We ran r2SCAN+rVV10 with HSE06 band edges on LiRhO2 (0001) [R-3m] grown on yttrium chromite (110) [Pnma] and found that its valence band lineup (LiRhO2 measured from YCrO3) is 1.06 eV and its conduction band lineup (LiRhO2 measured from YCrO3) is 0.0112 eV.

When yttrium oxyfluoride (0001) [R-3m] grown on Ca3SiO (110) [Pnma] is calculated with r2SCAN+rVV10 with HSE06 band edges, the valence band lineup (YOF measured from Ca3SiO) is -5.77 eV and the conduction band lineup (YOF measured from Ca3SiO) is 0.340 eV.

We ran r2SCAN+rVV10 with HSE06 band edges on magnesium antimonate (001) [P4_2/mnm] grown on germanium (100) [Fd-3m], fit 2 and found that its valence band lineup (MgSb2O6 measured from Ge) is -2.68 eV and its conduction band lineup (MgSb2O6 measured from Ge) is -0.0811 eV.

When Pna21 MgSiN2(100) on Pn-3m Ag2O(110) is calculated with r2SCAN+rVV10 with HSE06 band edges, the valence band lineup (MgSiN2 measured from Ag2O) is -0.132 eV and the conduction band lineup (MgSiN2 measured from Ag2O) is 4.43 eV.

We ran r2SCAN+rVV10 with HSE06 band edges on Cm AlGa3N4(010) [wurtzite (11-20)] on Pbcn MgNb2O6(100) and found that its valence band lineup (AlGa3N4 measured from MgNb2O6) is 1.84 eV and its conduction band lineup (AlGa3N4 measured from MgNb2O6) is 0.389 eV.

When ruthenium diarsenide (001) [Pnnm] grown on cesium oxide (0001) [R-3m] is calculated with r2SCAN+rVV10 with HSE06 band edges, the valence band lineup (RuAs2 measured from Cs2O) is -0.115 eV and the conduction band lineup (RuAs2 measured from Cs2O) is -1.38 eV.

When SiGe (110) [F-43m] grown on CaMg2Sb2 (0001) [P-3m1] is calculated with r2SCAN+rVV10 with HSE06 band edges, the valence band lineup (SiGe measured from CaMg2Sb2) is 0.227 eV and the conduction band lineup (SiGe measured from CaMg2Sb2) is 0.0605 eV.

When gold(I) bromide (001) [P4_2/ncm] grown on aluminum arsenide (110) [F-43m] is calculated with r2SCAN+rVV10 with HSE06 band edges, the valence band lineup (AuBr measured from AlAs) is -0.0803 eV and the conduction band lineup (AuBr measured from AlAs) is 0.443 eV.

We ran r2SCAN+rVV10 with HSE06 band edges on barium zirconate (110) [Pm-3m] grown on zinc phosphide (100) [P4_2/nmc], fit 2 and found that its valence band lineup (BaZrO3 measured from Zn3P2) is -3.37 eV and its conduction band lineup (BaZrO3 measured from Zn3P2) is 0.139 eV.

When Pmc21 InGaN2(010) [wurtzite (10-10)] on R-3c IrF3(01-12) is calculated with r2SCAN+rVV10 with HSE06 band edges, the valence band lineup (InGaN2 measured from IrF3) is -0.0681 eV and the conduction band lineup (InGaN2 measured from IrF3) is -1.70 eV.

We ran r2SCAN+rVV10 with HSE06 band edges on Ba3In2O6 (001) [I4/mmm] grown on gallium arsenide (100) [F-43m] and found that its valence band lineup (Ba3In2O6 measured from GaAs) is -2.10 eV and its conduction band lineup (Ba3In2O6 measured from GaAs) is -1.29 eV.

We ran r2SCAN+rVV10 with HSE06 band edges on zinc telluride (110) [F-43m] grown on NaScO2 (10-14) [R-3m] and found that its valence band lineup (ZnTe measured from NaScO2) is 1.70 eV and its conduction band lineup (ZnTe measured from NaScO2) is -2.06 eV.